## wurtzite GaN alloyed with Sc at 12.5% of the cation sites, zero stress, one Ga42Sc6N48 special quasirandom structure (SQS), single-domain
DFT-r2SCAN results
remark: not checked against measurements
stiffness tensor element c11: 326 GPa
stiffness tensor element c12: 134 GPa
stiffness tensor element c13: 109 GPa
stiffness tensor element c33: 329 GPa
stiffness tensor element c44: 88 GPa

## Ca/Ta co-substituted wurtzite GaN with cation-site fractions of 4.17% Ca and 2.08% Ta, zero stress, one Ga45Ca2TaN48 special quasirandom structure (SQS), single-domain
DFT-r2SCAN results
remark: not checked against measurements
stiffness tensor element c11: 332 GPa
stiffness tensor element c12: 129 GPa
stiffness tensor element c13: 100 GPa
stiffness tensor element c33: 352 GPa
stiffness tensor element c44: 89 GPa

## Pca2_1 HfO2:(La,Al) with 3.12% La and 3.12% Al on the cation sublattice and 1.56% charge-compensating V_O on the O sublattice, 0 GPa, Hf30LaAlO63 quasirandom supercell, single configuration, single domain, 1-axis on the long axis, 3-axis on the polarization vector as defined from cubic fluorite
DFT-HSE06 results
remark: not checked against measurements
stiffness tensor element c11: 357 GPa
stiffness tensor element c22: 376 GPa
stiffness tensor element c33: 377 GPa
stiffness tensor element c23: 117 GPa
stiffness tensor element c13: 98 GPa
stiffness tensor element c12: 130 GPa

## Hf0.5Zr0.5O2 (polar orthorhombic Pca2₁) doped with Cr on 6.25% of the cation sublattice and charge-balanced by vacancies on 1.56% of O sites, 0 GPa, Hf15Zr15Cr2O63 quasirandom supercell, single configuration, single domain, 1-axis on the long axis, 3-axis on the polarization vector as defined from cubic fluorite
DFT-HSE06 results
remark: not checked against measurements
stiffness tensor element c11: 325 GPa
stiffness tensor element c22: 396 GPa
stiffness tensor element c33: 378 GPa
stiffness tensor element c23: 127 GPa
stiffness tensor element c13: 90 GPa
stiffness tensor element c12: 130 GPa

## Hf0.75Zr0.25O2 (polar orthorhombic Pca2₁) doped with Sc on 6.25% of the cation sublattice and charge-balanced by vacancies on 1.56% of O sites, 0 GPa, Hf23Zr7Sc2O63 quasirandom supercell, single configuration, single domain, 1-axis on the long axis, 3-axis on the polarization vector as defined from cubic fluorite
DFT-HSE06 results
remark: not checked against measurements
stiffness tensor element c11: 364 GPa
stiffness tensor element c22: 406 GPa
stiffness tensor element c33: 408 GPa
stiffness tensor element c23: 131 GPa
stiffness tensor element c13: 106 GPa
stiffness tensor element c12: 140 GPa

## wurtzite AlN alloyed with La at 33.3% of the cation sites, zero stress, one Al32La16N48 special quasirandom structure (SQS), single-domain
DFT (LDA) results
remark: not checked against measurements
stiffness tensor element c11: 197 GPa
stiffness tensor element c12: 113 GPa
stiffness tensor element c13: 106 GPa
stiffness tensor element c33: 238 GPa
stiffness tensor element c44: 40 GPa

## w-GaN with 18.8% Si and 6.25% compensating vacancies on the cation sublattice, zero stress, one Ga36Si9N48 special quasirandom structure (SQS), single-domain
DFT-r2SCAN results
remark: not checked against measurements
stiffness tensor element c11: 346 GPa
stiffness tensor element c12: 121 GPa
stiffness tensor element c13: 87 GPa
stiffness tensor element c33: 372 GPa
stiffness tensor element c44: 96 GPa

## Sc,Nb-codoped polar orthorhombic HfO2 (Pca2₁) with 12.5% Sc and 12.5% Nb on the cation sites, 0 GPa, Hf24Sc4Nb4O64 quasirandom supercell, single configuration, single domain, 1-axis on the long axis, 3-axis on the polarization vector as defined from cubic fluorite
DFT-r2SCAN results
remark: not checked against measurements
stiffness tensor element c11: 340 GPa
stiffness tensor element c22: 395 GPa
stiffness tensor element c33: 393 GPa
stiffness tensor element c23: 124 GPa
stiffness tensor element c13: 92 GPa
stiffness tensor element c12: 124 GPa

## polar orthorhombic (Pca21) ZrO2 with S on 6.25% of the anion sites, cell and ions relaxed to zero stress, Zr32O60S4 cell, single-domain state, 1 along the long axis, 3 along P measured from the fluorite phase
DFT-r2SCAN results
remark: not checked against measurements
stiffness tensor element c11: 330 GPa
stiffness tensor element c22: 319 GPa
stiffness tensor element c33: 317 GPa
stiffness tensor element c23: 119 GPa
stiffness tensor element c13: 97 GPa
stiffness tensor element c12: 152 GPa

## wurtzite Al0.67Sc0.33N with Ge on 12.5% of the cation sites and compensating vacancies on 4.17% of the cation sites, stress-free, one quasi-random Al24Sc16Ge6N48 cell, single domain
DFT-HSE06 results
remark: not checked against measurements
stiffness tensor element c11: 280 GPa
stiffness tensor element c12: 133 GPa
stiffness tensor element c13: 110 GPa
stiffness tensor element c33: 208 GPa
stiffness tensor element c44: 93 GPa

## wurtzite GaN with Y on 33.3% of the cation sites, (0001) film at -1% biaxial strain, one quasi-random Ga32Y16N48 cell, single domain
DFT-PBEsol results
remark: not checked against measurements
stiffness tensor element c11: 228 GPa
stiffness tensor element c12: 126 GPa
stiffness tensor element c13: 118 GPa
stiffness tensor element c33: 215 GPa
stiffness tensor element c44: 53 GPa

## wurtzite AlN with Zn on 8.33% of the cation sites and Ti on 8.33% of the cation sites, (0001) film at +3% biaxial strain, one quasi-random Al40Zn4Ti4N48 cell, single domain
r²SCAN+rVV10 results
remark: not checked against measurements
stiffness tensor element c11: 326 GPa
stiffness tensor element c12: 107 GPa
stiffness tensor element c13: 112 GPa
stiffness tensor element c33: 243 GPa
stiffness tensor element c44: 121 GPa

## ZrO2 in the polar orthorhombic Pca2_1 structure doped with Si at 3.12% of cation sites and containing uncompensated O vacancies at 1.56% of O sites, 0 GPa, Zr31SiO63 quasirandom supercell, single configuration, single domain, 1-axis on the long axis, 3-axis on the polarization vector as defined from cubic fluorite
DFT (LDA) results
remark: not checked against measurements
stiffness tensor element c11: 384 GPa
stiffness tensor element c22: 386 GPa
stiffness tensor element c33: 357 GPa
stiffness tensor element c23: 135 GPa
stiffness tensor element c13: 127 GPa
stiffness tensor element c12: 163 GPa

## wurtzite AlN with Sc on 41.7% of the cation sites, (0001) film at -2% biaxial strain, one quasi-random Al28Sc20N48 cell, single domain
r²SCAN+rVV10 results
remark: not checked against measurements
stiffness tensor element c11: 311 GPa
stiffness tensor element c12: 160 GPa
stiffness tensor element c13: 141 GPa
stiffness tensor element c33: 227 GPa
stiffness tensor element c44: 85 GPa

## wurtzite ZnO alloyed with Mg at 16.7% of the cation sites, (0001) film, ε_xx = ε_yy = -2%, single SQS cell (Zn40Mg8O48), single ferroelectric domain
r²SCAN+rVV10 results
remark: not checked against measurements
stiffness tensor element c11: 214 GPa
stiffness tensor element c12: 136 GPa
stiffness tensor element c13: 122 GPa
stiffness tensor element c33: 255 GPa
stiffness tensor element c44: 34 GPa

## wurtzite Ga0.75Sc0.25N with Lu on 8.33% of the cation sites, stress-free, one quasi-random Ga32Sc12Lu4N48 cell, single domain
DFT-HSE06 results
remark: not checked against measurements
stiffness tensor element c11: 283 GPa
stiffness tensor element c12: 139 GPa
stiffness tensor element c13: 120 GPa
stiffness tensor element c33: 230 GPa
stiffness tensor element c44: 80 GPa

## Zn/Mo co-substituted wurtzite GaN with cation-site fractions of 6.25% Zn and 2.08% Mo, zero stress, one Ga44Zn3MoN48 special quasirandom structure (SQS), single-domain
DFT (LDA) results
remark: not checked against measurements
stiffness tensor element c11: 350 GPa
stiffness tensor element c12: 137 GPa
stiffness tensor element c13: 101 GPa
stiffness tensor element c33: 379 GPa
stiffness tensor element c44: 90 GPa

## wurtzite AlN with Zn on 4.17% of the cation sites and Ti on 4.17% of the cation sites, stress-free, one quasi-random Al44Zn2Ti2N48 cell, single domain
r²SCAN+rVV10 results
remark: not checked against measurements
stiffness tensor element c11: 390 GPa
stiffness tensor element c12: 142 GPa
stiffness tensor element c13: 112 GPa
stiffness tensor element c33: 361 GPa
stiffness tensor element c44: 116 GPa

## wurtzite GaN alloyed with B at 2.08% of the cation sites, zero stress, one Ga47BN48 special quasirandom structure (SQS), single-domain
DFT-PBEsol results
remark: not checked against measurements
stiffness tensor element c11: 348 GPa
stiffness tensor element c12: 129 GPa
stiffness tensor element c13: 94 GPa
stiffness tensor element c33: 387 GPa
stiffness tensor element c44: 93 GPa

## wurtzite-type AlN substituted with beryllium on 12.5% of the cation sites and compensating nitrogen vacancies on 4.17% of the nitrogen sites, zero stress, one Al42Be6N46 special quasirandom structure (SQS), single-domain
DFT-r2SCAN results
remark: not checked against measurements
stiffness tensor element c11: 367 GPa
stiffness tensor element c12: 129 GPa
stiffness tensor element c13: 101 GPa
stiffness tensor element c33: 345 GPa
stiffness tensor element c44: 111 GPa

## wurtzite GaN alloyed with In at 4.17% of the cation sites, zero stress, one Ga46In2N48 special quasirandom structure (SQS), single-domain
DFT-r2SCAN results
remark: not checked against measurements
stiffness tensor element c11: 353 GPa
stiffness tensor element c12: 131 GPa
stiffness tensor element c13: 95 GPa
stiffness tensor element c33: 389 GPa
stiffness tensor element c44: 95 GPa

## wurtzite ZnO alloyed with Be at 25% of the cation sites, (0001) film, ε_xx = ε_yy = +2%, single SQS cell (Zn36Be12O48), single ferroelectric domain
DFT (LDA) results
remark: not checked against measurements
stiffness tensor element c11: 239 GPa
stiffness tensor element c12: 122 GPa
stiffness tensor element c13: 114 GPa
stiffness tensor element c33: 233 GPa
stiffness tensor element c44: 55 GPa

## w-Zn0.67Mg0.33O with 2.08% Sn and 2.08% compensating vacancies on the cation sublattice, zero stress, one Zn30Mg16SnO48 special quasirandom structure (SQS), single-domain
DFT-HSE06 results
remark: not checked against measurements; linear only in small strains
stiffness tensor element c11: 198 GPa
stiffness tensor element c12: 110 GPa
stiffness tensor element c13: 93 GPa
stiffness tensor element c33: 151 GPa
stiffness tensor element c44: 47 GPa

## wurtzite AlN with B on 8.33% of the cation sites and La on 8.33% of the cation sites, stress-free, one quasi-random Al40B4La4N48 cell, single domain
DFT-PBEsol results
remark: not checked against measurements
stiffness tensor element c11: 285 GPa
stiffness tensor element c12: 116 GPa
stiffness tensor element c13: 115 GPa
stiffness tensor element c33: 303 GPa
stiffness tensor element c44: 86 GPa

## polar orthorhombic Hf0.5Zr0.5O2 doped with 6.25% Sc (cation-site basis) with both compensating (1.56%) and uncompensated (3.12%) vacancies on the O sites, 0 GPa, Hf15Zr15Sc2O61 quasirandom supercell, single configuration, single domain, 1-axis on the long axis, 3-axis on the polarization vector as defined from cubic fluorite
r²SCAN+rVV10 results
remark: not checked against measurements
stiffness tensor element c11: 364 GPa
stiffness tensor element c22: 376 GPa
stiffness tensor element c33: 366 GPa
stiffness tensor element c23: 126 GPa
stiffness tensor element c13: 113 GPa
stiffness tensor element c12: 147 GPa

## polar orthorhombic (Pca21) Hf0.5Zr0.5O2 with Ce on 12.5% of the cation sites, (001) film at -2% biaxial strain, one quasi-random Hf14Zr14Ce4O64 cell, single domain, axis 1 the long one and 3 along the polarization as counted from fluorite
DFT-r2SCAN results
remark: not checked against measurements
stiffness tensor element c11: 413 GPa
stiffness tensor element c22: 398 GPa
stiffness tensor element c33: 417 GPa
stiffness tensor element c23: 155 GPa
stiffness tensor element c13: 141 GPa
stiffness tensor element c12: 185 GPa

## Zn/Sn co-substituted wurtzite GaN with cation-site fractions of 4.17% Zn and 4.17% Sn, zero stress, one Ga44Zn2Sn2N48 special quasirandom structure (SQS), single-domain
DFT-PBEsol results
remark: not checked against measurements
stiffness tensor element c11: 333 GPa
stiffness tensor element c12: 126 GPa
stiffness tensor element c13: 93 GPa
stiffness tensor element c33: 368 GPa
stiffness tensor element c44: 87 GPa

## wurtzite-type Al0.75Sc0.25N substituted with calcium on 18.8% of the cation sites and compensating nitrogen vacancies on 6.25% of the nitrogen sites, zero stress, one Al27Sc12Ca9N45 special quasirandom structure (SQS), single-domain
r²SCAN+rVV10 results
remark: not checked against measurements
stiffness tensor element c11: 203 GPa
stiffness tensor element c12: 123 GPa
stiffness tensor element c13: 107 GPa
stiffness tensor element c33: 148 GPa
stiffness tensor element c44: 101 GPa

## w-AlN with 12.5% Si and 4.17% compensating vacancies on the cation sublattice, zero stress, one Al40Si6N48 special quasirandom structure (SQS), single-domain
r²SCAN+rVV10 results
remark: not checked against measurements
stiffness tensor element c11: 389 GPa
stiffness tensor element c12: 132 GPa
stiffness tensor element c13: 101 GPa
stiffness tensor element c33: 363 GPa
stiffness tensor element c44: 117 GPa

## wurtzite Al0.67Sc0.33N with Y on 2.08% of the cation sites, stress-free, one quasi-random Al31Sc16YN48 cell, single domain
DFT-HSE06 results
remark: not checked against measurements
stiffness tensor element c11: 308 GPa
stiffness tensor element c12: 148 GPa
stiffness tensor element c13: 134 GPa
stiffness tensor element c33: 203 GPa
stiffness tensor element c44: 103 GPa

## polar orthorhombic (Pca21) HfO2 with N on 1.56% of the anion sites and F on 1.56% of the anion sites, cell and ions relaxed to zero stress, Hf32O62NF cell, single-domain state, 1 along the long axis, 3 along P measured from the fluorite phase
r²SCAN+rVV10 results
remark: not checked against measurements
stiffness tensor element c11: 413 GPa
stiffness tensor element c22: 418 GPa
stiffness tensor element c33: 412 GPa
stiffness tensor element c23: 136 GPa
stiffness tensor element c13: 120 GPa
stiffness tensor element c12: 158 GPa

## In,Ta-codoped polar orthorhombic HfO2 (Pca2₁) with 3.12% In and 3.12% Ta on the cation sites, 0 GPa, Hf30InTaO64 quasirandom supercell, single configuration, single domain, 1-axis on the long axis, 3-axis on the polarization vector as defined from cubic fluorite
r²SCAN+rVV10 results
remark: not checked against measurements
stiffness tensor element c11: 401 GPa
stiffness tensor element c22: 415 GPa
stiffness tensor element c33: 403 GPa
stiffness tensor element c23: 134 GPa
stiffness tensor element c13: 117 GPa
stiffness tensor element c12: 155 GPa